Simulation summary

formula  symmetry  system  functional  remark  result
orthorhombic Y₆Rh₅Pd  Cmmm  (010)-oriented surface, film thickness 21.5 Å  HSE  -  electronic DOS in a window of about ±0.2 eV centered on the Fermi energy 0.467 states/eV per atom
rhombohedral MgSc₂Se  R3̄m  (112̄0)-oriented surface, film thickness 7.2 Å  GGA-PBEsol  -  electronic DOS in a window of about ±0.2 eV centered on the Fermi energy 0.881 states/eV per atom
tetragonal Mg₂LaPt₂  I4/mmm  (100)-oriented surface, film thickness 8.1 Å  N12  doubtful  electronic DOS in a window of about ±0.2 eV centered on the Fermi energy 0.472 states/eV per atom
monoclinic Ca₃Zn₂Si₄  C2/m  (010)-oriented surface, film thickness 4.1 Å  r²SCAN+rVV10  -  electronic DOS in a window of about ±0.2 eV centered on the Fermi energy 0.645 states/eV per atom
Zr6MoRh  I4/mmm  (100) surface, 4.6 Å film  r²SCAN  -  electronic DOS in a window of about ±0.2 eV centered on the Fermi energy 1.092 states/eV per atom
TiPd2  I4/mmm  (001) surface, 12.9 Å film  r²SCAN  -  electronic DOS in a window of about ±0.2 eV centered on the Fermi energy 0.846 states/eV per atom
tetragonal CoNi₂Zn  I4/mmm  (100)-oriented surface, film thickness 3.5 Å  GGA-PBEsol  -  electronic DOS in a window of about ±0.2 eV centered on the Fermi energy 1.412 states/eV per atom; spin polarization ratio near the Fermi energy -66.35 %; largest local magnetic moment (spin contribution) 1.682 Bohr magnetons
orthorhombic TaIr₅  Cmmm  (010)-oriented surface, film thickness 11.6 Å  HSE03  -  electronic DOS in a window of about ±0.2 eV centered on the Fermi energy 0.730 states/eV per atom